| crystal | symmetry | theory | theoretical E_gap [eV] |
|---|---|---|---|
| InGaBN₃ | Cm, No. 8 | HSE06@PBE | 2.42 |